Within DFT-LDA, InCuO (Cmme) is found to have an E_f of -0.60 eV atom⁻¹.
Within GFN1-xTB (tight binding), Mo3WS3Se5 (P3m1) (-1.2% biaxial strain in the (0001) plane) (remark: doubtful: it relaxed to a cell whose proportions differ from the given one's by over 8%) is found to have a mh* (harmonic average over directions) of 0.901 m_e, an E_strained − E_unstrained of 3.084 meV/atom and a ⟨σ∥⟩ (tension positive) of -2.223 GPa.
Within RPBE, the nickel palladium silicide NiPdSi2 (P21/m) (remark: doubtful: it includes the strain energy of another functional's geometry) is found to have an E_f of -0.44 eV atom⁻¹.
Within LAK, Ni2Co2GeSi3 (Pm) is found to have a near-Fermi-level density of states (DOS, window half-width ≈ 0.2 eV) of 0.308 states/eV per atom.
the magnesium tin oxide MgSnO3 (R3m) (-2% biaxial strain in the (0001) plane) was studied in HSE, where its computed E_gap equals 1.26 eV. Measurements on MgSnO3 (phase not stated) find an optical gap of 3.38 eV (film, direct allowed, spray-deposited from 1:1 Mg:Sn solution, annealed at 500 C, Tauc plot).
ZnSiN2 (R3m) (+0.5% biaxial strain in the (0001) plane) was studied in rSCAN, where its computed smallest direct gap equals 0.956 eV.
In5AlN6 (Cm) was studied in DFT-LDA (remark: doubtful: it includes the strain energy of another functional's geometry), where its E_f equals -0.41 eV atom⁻¹.
Within GGA-PBEsol, the copper aluminum oxide CuAlO2 (R-3m) is found to have an E_f of -1.88 eV atom⁻¹.
Within SevenNet-0 (machine-learned potential), HfVCN (I-4m2) is found to have a V/N of 10.7 A^3/atom.
Within GGA-PBE, the yttrium indium nitride YInN2 (P3m1) is found to have a conduction-band effective mass of 0.12 m_e.
the Au-Cu-Sn compound AuCuSn2 (P-3m1) was studied in DFT-LDA, where its near-Fermi-level density of states (DOS, window half-width ≈ 0.2 eV) equals 0.308 states/eV per atom and its mean magnitude of the group velocity on the Fermi surface equals 11.69 10⁵ m/s.
Within PW91, the La-Ga compound LaGa2 (P6/mmm) is found to have a computed E_gap of 0.00 eV. In the lab, it shows a band gap of 0 eV (a metal, no gap).
the scandium gallium aluminum nitride Sc3Ga2AlN6 (Cm) was studied in GGA-PBEsol, where its avg. NN distance at the Ga site (6 neighbors) equals 2.157 Å.
GeSi3C4 (R3m) (at 15 GPa) was studied in GGA-PBEsol, where its ΔV/V0 equals -7.438 %.
A freestanding sheet of tungsten telluride WTe2 was studied in CHGNet 0.3.0 (machine-learned potential) (remark: without LO-TO splitting), where its maximum zone-center phonon frequency (no LO-TO splitting) equals 184 cm-1.
Nb3Ta3C2N4 (Cm) was studied in r²SCAN, where its near-Fermi-level density of states (DOS, window half-width ≈ 0.4 eV) equals 0.323 states/eV per atom.
Al3GaAs4 (R3m) was studied in GGA-PBEsol, where its V/N equals 23.3 A^3/atom.
the platinum ruthenium nickel silicide PtRuNi2Si4 (Pm) was studied in GGA-PBE, where its shortest Ni–neighbor distance in the first coordination shell equals 2.307 Å and its longest center-to-vertex distance in the Ni coordination polyhedron equals 2.868 Å.
the Ru-Ir-Co compound Ru3Ir2Co (C2/m) (-1% biaxial strain in the (100) plane) was studied in PET-OMat-S (machine-learned potential), where its E_strained − E_unstrained equals 5.046 meV/atom and its ⟨σ∥⟩ (tension positive) equals -6.124 GPa.
In8TeS3Se4 (P3m1) (+2% uniaxial strain along [1-100]) was studied in r2SCAN+D3(BJ), where its E_strained − E_unstrained equals 2.163 meV/atom and its axial stress under uniaxial loading (tensile positive) equals 1.207 GPa.
Within RPBE, the hafnium vanadium iridium oxide HfV2IrO8 (C2/m) (remark: doubtful: it includes the strain energy of another functional's geometry) is found to have an E_f of -2.04 eV atom⁻¹.
the potassium sodium chromium oxide K3NaCr2O8 (P-3m1) was studied in r²SCAN (remark: doubtful: it includes the strain energy of another functional's geometry), where its E_f equals -2.11 eV atom⁻¹.
AlTaO4 (C2/m) (-3.6% biaxial strain in the (001) plane) was studied in GGA-PBEsol, where its conduction-band effective mass equals 1.05 m_e.
TiNiGe (F-43m) (on the lattice of TiNiSn) was studied in PW91, where its largest atomic spin magnetic moment equals 0.000 Bohr magnetons.
the indium gallium aluminum nitride InGa3Al2N6 (P-4m2) (+3% biaxial strain in the (001) plane) was studied in HSE06@PBE, where its computed E_gap equals 2.43 eV.
Within MACE-MPA-0 (machine-learned potential), Ga2BP3 (Imm2) (+3% biaxial strain in the (001) plane) is found to have an E_strained − E_unstrained of 11.36 meV/atom and a ⟨σ∥⟩ (tension positive) of 3.377 GPa.
CdPbSSe (R3m) was studied in DFT-LDA (remark: doubtful: it includes the strain energy of another functional's geometry), where its E_f equals -0.46 eV atom⁻¹.
Within GGA-PBE, orthorhombic ZnGeN2 (Pna21) (+2.4% biaxial strain in the (010) plane) is found to have a computed smallest direct gap of 1.374 eV. When unstrained ZnGeN2 (Pna21) is measured, the band gap is 3.2 eV.
GeTiO3 (I4/m) (at 0.5 GPa) was studied in PET-MAD-S 1.6 (machine-learned potential), where its V/N equals 14.0 A^3/atom.
Within PBE+D3(BJ), the magnesium oxide MgO is found to have a computed E_gap of 4.38 eV. Experimentally, it has a band gap of 7.8 eV (magnesia).
ZnCdSSe (Cm) (+3% biaxial strain in the (010) plane) was studied in PET-MAD-S 1.6+D3(BJ) (machine-learned potential), where its E_strained − E_unstrained equals 13.05 meV/atom and its ⟨σ∥⟩ (tension positive) equals 3.012 GPa.
the tantalum niobium silicide Ta2NbSi6 (C222) (-1.2% uniaxial strain along [010]) was studied in GGA-PBEsol, where its V/N equals 14.3 A^3/atom.